Simulation summary

## clean W(110) surface, reaction HfCp(OMe)3 → C8H13HfO3* + H* (by C-H scission; HfCp(OMe)3 = (cyclopentadienyl)trimethoxohafnium) at a full inhibitor layer of aniline (bound by aniline → C6H6N* + ½ H2; 2.7 per nm²), 1.48 nm² cell
rev-vdW-DF2//r2SCAN+rVV10 results
remark: not checked against measurements
transition-state energy (relative to the separated reactants): 0.49 eV
activation barrier (from the adsorbed state): 1.24 eV
shift of the transition-state energy by the inhibitor (inhibited less uninhibited surface, each at its best site): 3.16 eV
reaction energy (from the separated reactants to the adsorbed products): -0.80 eV

## amorphous HfO2 with 6.7 OH/nm², reaction Hf(NMe2)4 → HfC8H24N4(H)* (in which the surface's O-H bond parts, with what it took from the surface in brackets; Hf(NMe2)4 = tetrakis(dimethylamido)hafnium) at a full inhibitor layer of FC6H4NH2 (bound by FC6H4NH2 + OH* → C6H5NF* + H2O; 3.3 per nm²), 1.19 nm² cell
r2SCAN+rVV10 results
remark: not checked against measurements; one patch of a glass that a learned potential made
transition-state energy (relative to the separated reactants): -0.48 eV
activation barrier (from the adsorbed state): 0.38 eV
reaction energy (from the separated reactants to the adsorbed products): -0.87 eV

## clean Ru(0001) surface, reaction [C4H7O]* + MoO2Cl2 → Cl* + [C4H7O]MoO2Cl* at a full inhibitor layer of butanal (bound by butanal → C4H7O* + ½ H2; 3.8 per nm²), 1.57 nm² cell
optB88-vdW//r2SCAN+rVV10 results
remark: not checked against measurements; from a constrained structure, not a true saddle
transition-state energy (relative to the separated reactants): -1.82 eV

## pristine TiN(100), reaction Y(MeCp)3 → Y(MeCp)2* + MeCp* (Y(MeCp)3 = tris(methylcyclopentadienyl)yttrium) at a full inhibitor layer of aniline (bound by aniline → C6H6N* + ½ H2; 4.5 per nm²), 1.78 nm² cell
r2SCAN+rVV10 results
remark: not checked against measurements; a surface atom is drawn up, over an unknown barrier; from a constrained structure, not a true saddle; its electronic state is in doubt
transition-state energy (relative to the separated reactants): 4.59 eV
activation barrier (from the adsorbed state): 5.15 eV
shift of the transition-state energy by the inhibitor (inhibited less uninhibited surface, each at its best site): 5.22 eV